Computed values

GGA-PBEsol run on tetragonal SnLaSe (space group #139) finished: theoretical band gap = 0.00 eV
r2SCAN+rVV10 run on molybdenite (moly disulfide) (space group #194), Zn at the Mo position (Zn_Mo), 1 in 18 finished: net spin magnetisation per cell = 2 μ_B, highest spin magnetic moment among all atomic sites = 0.223 μ_B
r²SCAN run on monoclinic CoRh2Ir8 (space group #12), (001) facet, 11.6 Å film finished: surface energy = 3.01 J/m^2
SOGGA run on tetragonal CuCeOTe (space group #129) finished: net magnetic moment μ = 0.25 μ_B/atom
LDA run on Ti3Cu (space group P4/mmm), (110) surface, 8.1 Å film finished: electronic density of states near the Fermi level (within about 0.2 eV) = 1.516 states/eV per atom
LDA run on monoclinic Hg5CdSTe5 (space group #8), neutral Cd self-interstitial (Cd_i), 36-atom cell, from the pure elements (remark: doubtful: it includes the strain energy of another functional's geometry) finished: formation energy = 0.60 eV
r²SCAN run on trigonal Nb4Hf2CN5 (space group #156), neutral N vacancy (V_N) (site 4 of 5), 48-atom cell, from the pure elements finished: formation energy = 3.17 eV
r²SCAN run on tetragonal Ni2Pd2PtFe5 (space group #99) finished: cell length a = 2.658 Å, lattice parameter c = 18.11 Å
r²SCAN run on Hf3Co8Cu (space group R3m), neutral Co-on-Hf antisite (next to 12 Co, 3 Cu and 1 Hf), 36-atom cell, from the pure elements (remark: doubtful) finished: formation energy = 1.96 eV
r²SCAN run on orthorhombic Ba4GeP (space group #70), Si at the Ge position (Si_Ge), 1 in 4 finished: energy of substitution = 0.55 eV
HSE run on tetragonal Ga4Zn3AgLa2 (space group #115), neutral Zn vacancy (V_Zn) (5-fold site), 30-atom cell finished: electronic density of states near the Fermi level (within about 0.4 eV) = 0.359 states/eV per atom
LDA run on rock salt gallium monotelluride, (001) facet, 14.5 Å film finished: vacuum work function = 4.89 eV
SevenNet-0 (machine-learned potential) run on hexagonal UPd2Al3 (space group P6/mmm), neutral Pd-on-U antisite defect, pure-element reservoirs, 36-atom supercell (remark: not the ground state) finished: formation energy = -0.07 eV
mTASK run on SrAuP (space group P63/mmc), (11-20) surface, 8.6 Å film finished: E_vac − E_CBM = 1.92 eV
PET-OMAD-S (machine-learned potential) run on monoclinic Zr2Hf3C2N3 (space group #8), neutral Zr vacancy (V_Zr) (next to 6 N), 30-atom cell, from the pure elements finished: formation energy = 4.09 eV
LDA run on trigonal Ba2SeH2 (space group #164), (10-11) facet, 13.9 Å film finished: theoretical band gap = 1.98 eV